Simulation summary

[r²SCAN] Hg2PbSTe2 (P3m1): elastic modulus C44 = 12.65 GPa, ν (Hill average) = 0.327, longitudinal sound velocity vl (polycrystalline) = 2.436 km s⁻¹, transverse elastic wave velocity in the polycrystal = 1.235 km s⁻¹, Debye temperature ΘD from the average sound velocity = 127.5 K
[PET-OMAD-S (machine-learned potential)] AlInZrV (P4mm): elastic modulus C44 = 93.56 GPa, ν (Hill average) = 0.295, longitudinal sound velocity vl (polycrystalline) = 5.281 km s⁻¹, transverse elastic wave velocity in the polycrystal = 2.849 km s⁻¹, Debye temperature ΘD from the average sound velocity = 364.3 K
[MACE-MPA-0 (machine-learned potential)] RhSr2H5 (I4mm): elastic modulus C44 = 24.74 GPa, ν (Hill average) = 0.249, longitudinal sound velocity vl (polycrystalline) = 4.399 km s⁻¹, transverse elastic wave velocity in the polycrystal = 2.544 km s⁻¹, Debye temperature ΘD from the average sound velocity = 348.5 K
[PET-MAD-S 1.6 (machine-learned potential)] BeMg7S6Se2 (P3m1): elastic modulus C44 = 16.21 GPa, ν (Hill average) = 0.353, longitudinal sound velocity vl (polycrystalline) = 5.800 km s⁻¹, transverse elastic wave velocity in the polycrystal = 2.767 km s⁻¹, Debye temperature ΘD from the average sound velocity = 328.1 K
[SevenNet-0 (machine-learned potential)] RhYH6 (R-3m): elastic modulus C44 = 13.31 GPa, ν (Hill average) = 0.382, longitudinal sound velocity vl (polycrystalline) = 4.575 km s⁻¹, transverse elastic wave velocity in the polycrystal = 2.000 km s⁻¹, Debye temperature ΘD from the average sound velocity = 325.0 K
[PET-OMat-S (machine-learned potential)] VSi7C8 (P3m1): elastic modulus C44 = 104.4 GPa, ν (Hill average) = 0.218, longitudinal sound velocity vl (polycrystalline) = 10.87 km s⁻¹, transverse elastic wave velocity in the polycrystal = 6.526 km s⁻¹, Debye temperature ΘD from the average sound velocity = 977.5 K
[MACE-MPA-0 (machine-learned potential)] PdPt2RhSc4 (R-3m): elastic modulus C44 = 35.46 GPa, ν (Hill average) = 0.357, longitudinal sound velocity vl (polycrystalline) = 4.424 km s⁻¹, transverse elastic wave velocity in the polycrystal = 2.083 km s⁻¹, Debye temperature ΘD from the average sound velocity = 268.1 K
[PET-OMAD-S (machine-learned potential)] Zn7STe6 (R-3m): elastic modulus C44 = 35.64 GPa, ν (Hill average) = 0.322, longitudinal sound velocity vl (polycrystalline) = 3.774 km s⁻¹, transverse elastic wave velocity in the polycrystal = 1.935 km s⁻¹, Debye temperature ΘD from the average sound velocity = 231.6 K
[MACE-MPA-0 (machine-learned potential)] V7Sn (I4/mmm): elastic modulus C44 = 43.43 GPa, ν (Hill average) = 0.362, longitudinal sound velocity vl (polycrystalline) = 5.755 km s⁻¹, transverse elastic wave velocity in the polycrystal = 2.677 km s⁻¹, Debye temperature ΘD from the average sound velocity = 370.0 K
[PET-OMat-S (machine-learned potential)] 4H-SiC (P63mc): elastic modulus C44 = 156.1 GPa, ν (Hill average) = 0.162, empirically estimated Vickers hardness = 27.94 GPa, longitudinal sound velocity vl (polycrystalline) = 12.02 km s⁻¹, transverse elastic wave velocity in the polycrystal = 7.636 km s⁻¹, Debye temperature ΘD from the average sound velocity = 1142 K; vs experiment: C44 163 GPa (4H, 300 K), Poisson's ratio 0.21 (4H, 298 K), Knoop hardness 24.47 GPa (4-layer polytype, ceramic, 300 g load, mixed 4H/6H, powder with 0.22 wt% O), longitudinal speed of sound 13.5 km/s (4H), Debye temperature 1300 K (4H, 300 K); SiC (phase not stated): transverse speed of sound 7.2 km/s (ceramic, armour-grade tile, density 3.155 g/cm3, ultrasonic)
[PET-MAD-S 1.6 (machine-learned potential)] LiMgRbTe2 (I-4m2): elastic modulus C44 = 6.39 GPa, ν (Hill average) = 0.267, longitudinal sound velocity vl (polycrystalline) = 2.930 km s⁻¹, transverse elastic wave velocity in the polycrystal = 1.651 km s⁻¹, Debye temperature ΘD from the average sound velocity = 172.1 K
[PET-OMat-S (machine-learned potential)] NiCo2Mo3Si3 (P3m1): elastic modulus C44 = 57.85 GPa, ν (Hill average) = 0.396, longitudinal sound velocity vl (polycrystalline) = 5.750 km s⁻¹, transverse elastic wave velocity in the polycrystal = 2.390 km s⁻¹, Debye temperature ΘD from the average sound velocity = 330.9 K